{"formula": "calcium tin selenide (CaSnSe2)", "sg": "P4/mmm, No. 123", "xc": "r2SCAN+rVV10", "nearest neighbours (Ca–Se) [Å]": 2.98, "nearest neighbours (Sn–Se) [Å]": 2.98}
{"formula": "lithium manganese plutonium selenide (Li2MnPuSe4)", "sg": "P2/m, No. 10", "xc": "DFT-r2SCAN", "nearest neighbours (Li–Se) [Å]": 2.73, "nearest neighbours (Mn–Se) [Å]": 2.73, "nearest neighbours (Pu–Se) [Å]": 2.79}
{"formula": "europium iridium thallium hydride (EuIrTlH6)", "sg": "F-43m, No. 216", "xc": "DFT-r2SCAN", "nearest neighbours (Ir–H) [Å]": 1.68, "nearest neighbours (Eu–H) [Å]": 2.75, "nearest neighbours (Tl–H) [Å]": 2.75}
{"formula": "palladium platinum arsenide (Pd5PtAs)", "sg": "P4/mmm, No. 123", "xc": "DFT-r2SCAN", "nearest neighbours (Pd–As) [Å]": 2.48, "nearest neighbours (Pd–Pt) [Å]": 2.79}